Calculated properties

Q: What does ωB97M-V/SMD//B3LYP-D4 with no outer waters give for [SbF4(OH)]2− in water (spin singlet, distorted square-pyramidal coordination)?
A: The intrinsic atomic orbital partial charge on antimony is 1.64 e, the mean partial charge per fluorine ligand in the intrinsic atomic orbital basis is -0.76 e, the q_IAO(OH ligand) is -0.59 e and the max q_IAO(H) is 0.376 e.